DFT results

HSE06 predicts that a C vacancy near the interface of SiO2 on the (1-100) face of 4H-SiC (3.7 Å into the 4H-SiC from interface 1, at a site bonded to 4 Si) (remark: one site in one model) has a net spin moment (charge state -2) of 0.00 μB and a shortest distance across the vacancy, Si-Si (charge state -2) of 2.44 Å. HSE06 predicts that Ge on Si's site near the interface of SiO2 on Si0.75Ge0.25(110) strained to Si (1.1 Å into the amorphous SiO2 from interface 1, at a site bonded to 4 O) (remark: one site in one model) has a net spin moment (charge state 0) of 0.00 μB, a length of the Ge atom's shortest bond, to O (charge state 0) of 1.761 Å and an intrinsic atomic orbital (IAO) charge of the Ge atom (charge state 0) of 1.25 e. HSE06 gives interstitial O near the interface of HfO2/SiO2 on Si(110) (4.1 Å into the amorphous HfO2 from interface 3, the second interface of SiO2 with HfO2, bonded to 2 Hf + 1 O at charge 0, bonded to 3 Hf at charge -2) (remark: one site in one model; the defect moves or rebonds away from this site; its depth differs with its charge) a net spin moment (charge state -2) of 0.00 μB, a length of the O atom's shortest bond, to Hf (charge state -2) of 2.053 Å and an intrinsic atomic orbital (IAO) charge of the O atom (charge state -2) of -0.78 e.